compound & space group & functional & remark & result \\
\hline
TaNb4Zn & P4/mmm & r²SCAN & - & Im ε_inter at ħω = 0.5 eV 86; Im ε_inter at ħω = 0.75 eV 69; Im ε_inter at ħω = 1 eV 50; Im ε_inter at ħω = 1.25 eV 38; Im ε_inter at ħω = 1.5 eV 36; Im ε_inter at ħω = 2 eV 23 \\
SrZnUO5 & C2/c & r²SCAN & - & Zn 3d PDOS per atom integrated over occupied states 9.9; VBM-referenced center of mass of the occupied Zn 3d partial DOS -4.60 eV; U 6d PDOS per atom integrated over occupied states 1.7; VBM-referenced center of mass of the occupied U 6d partial DOS -3.43 eV; U 5f PDOS per atom integrated over occupied states 2.4; VBM-referenced center of mass of the occupied U 5f partial DOS -2.02 eV \\
tetragonal La2OY2 & P4/mmm & r2SCAN+rVV10 & - & O 2p PDOS per atom integrated over occupied states 4.8; EF-referenced center of mass of the occupied O 2p partial DOS -4.89 eV \\
orthorhombic HoTe3 & Cmcm & r2SCAN+rVV10 & - & reflectance at 450 nm 27 %; reflectance at 550 nm 48 %; reflectance at 633 nm 65 %; reflectance at 650 nm 65 % \\
rhombohedral CuPdPt2 & R-3m & r²SCAN & - & Im ε_inter at ħω = 3 eV 11; Im ε_inter at ħω = 5 eV 4.8 \\
sarcopside Fe3O8P2 & - & r2SCAN+U & - & net spin moment 0.3 Bohr magnetons per atom \\
orthorhombic GeRuY & Pnma & r²SCAN & metallic, and in good metals electrons carry most of the heat & B/G ratio 2.53; speed of sound (longitudinal) 5.08 km/s; transverse elastic wave velocity vt 2.58 km/s; Debye velocity 2.90 km/s; θD 325 K; theoretical minimum κL 0.81 W/mK \\
rhombohedral Co2Fe5 & R-3m & r²SCAN & - & ratio of absorption cross-section to particle volume for a small sphere suspended in water at wavelengths of 400 to 700 nm 14 μm²/μm³; ratio of absorption cross-section to particle volume for a small sphere suspended in water at wavelengths of 700 to 1350 nm 5.6 μm²/μm³ \\
orthorhombic Ca3Ga2Sn2 & Immm & r²SCAN & - & bare plasma frequency ωpl 2.70 eV; √⟨v_F²⟩ 5.51 ×10⁵ m/s; resistivity–mean free path product (ρλ) 38.6 ×10⁻¹⁶ Ω m²; lowest Drude plasma frequency 1.43 eV; largest principal value of ωp 3.16 eV; ρλ product along the best axis 25.4 ×10⁻¹⁶ Ω m² \\
rhombohedral Fe3Sc & R-3m & r²SCAN & - & net spin moment 1.6 Bohr magnetons per atom \\
rhombohedral GeSc8Se3Te4 & R-3m & r²SCAN & - & bulk modulus B0 75 GPa \\
tetragonal Ca5GaMg4 & P4/mmm & r²SCAN & - & enthalpy of formation -0.2 eV/atom \\